Calculated properties

formula & symmetry & system & method & result \\
\hline
hexagonal NiSe & No. 194 & - & PBEsol & basal-plane ρλ 10.76 10⁻¹⁶ Ω m²; ρ$_{0λ}$ along c 5.862 10⁻¹⁶ Ω m²; Poisson's ratio (Hill) 0.398; polycrystalline longitudinal elastic wave velocity v$_l$ 4.794 km s⁻¹; S-wave velocity of the polycrystalline material 1.970 km s⁻¹; θ$_D$ from elastic constants 271.0 K \\
AuGa$_2$ & No. 225 & +2.4% uniaxial strain along [001], other dimensions held & PBEsol & basal-plane ρλ 10.42 10⁻¹⁶ Ω m²; ρ$_{0λ}$ along c 9.785 10⁻¹⁶ Ω m²; E(ε) − E(0) 3.098 meV/atom; stress along the uniaxial loading direction (positive for tension) 2.243 GPa \\
Ti & No. 225 & +0.8% biaxial strain in the (111) plane & PBEsol & basal-plane ρλ 5.240 10⁻¹⁶ Ω m²; ρ$_{0λ}$ along c 5.534 10⁻¹⁶ Ω m²; E(ε) − E(0) 1.295 meV/atom; avg. in-plane stress (+ = tension) 1.618 GPa \\
AgIn & No. 164 & - & PBEsol & basal-plane ρλ 7.945 10⁻¹⁶ Ω m²; ρ$_{0λ}$ along c 11.76 10⁻¹⁶ Ω m² \\
ZrNbMoC2 & R3m & - & r2SCAN & basal-plane ρλ 17.39 10⁻¹⁶ Ω m²; ρ$_{0λ}$ along c 19.26 10⁻¹⁶ Ω m²; Poisson's ratio (Hill) 0.261; polycrystalline longitudinal elastic wave velocity v$_l$ 7.263 km s⁻¹; S-wave velocity of the polycrystalline material 4.129 km s⁻¹; θ$_D$ from elastic constants 577.4 K \\
fluorite-type VH$_2$ & - & -0.5% biaxial strain in the (001) plane & r2SCAN & basal-plane ρλ 7.182 10⁻¹⁶ Ω m²; ρ$_{0λ}$ along c 6.852 10⁻¹⁶ Ω m²; E(ε) − E(0) 0.328 meV/atom; avg. in-plane stress (+ = tension) -1.732 GPa \\
TaWSi & No. 156 & on the lattice of TaNbSi & r2SCAN & basal-plane ρλ 10.84 10⁻¹⁶ Ω m²; ρ$_{0λ}$ along c 10.55 10⁻¹⁶ Ω m² \\
Hf$_2$CP & No. 160 & - & r2SCAN & basal-plane ρλ 19.84 10⁻¹⁶ Ω m²; ρ$_{0λ}$ along c 13.78 10⁻¹⁶ Ω m² \\
rock-salt ZrN & Fm-3m & -0.75% biaxial strain in the (001) plane & PBE & basal-plane ρλ 6.642 10⁻¹⁶ Ω m²; ρ$_{0λ}$ along c 6.730 10⁻¹⁶ Ω m²; E(ε) − E(0) 2.780 meV/atom; avg. in-plane stress (+ = tension) -4.656 GPa \\
L10 AuCu & No. 123 & - & PBEsol & basal-plane ρλ 8.038 10⁻¹⁶ Ω m²; ρ$_{0λ}$ along c 8.713 10⁻¹⁶ Ω m² \\
YTe & No. 187 & - & PBEsol & basal-plane ρλ 11.92 10⁻¹⁶ Ω m²; ρ$_{0λ}$ along c 15.39 10⁻¹⁶ Ω m² \\
RuRhAl$_2$ & No. 123 & 1 + 1 superlattice & PBEsol & basal-plane ρλ 10.09 10⁻¹⁶ Ω m²; ρ$_{0λ}$ along c 11.52 10⁻¹⁶ Ω m²; Poisson's ratio (Hill) 0.266; polycrystalline longitudinal elastic wave velocity v$_l$ 6.793 km s⁻¹; S-wave velocity of the polycrystalline material 3.838 km s⁻¹; θ$_D$ from elastic constants 538.6 K \\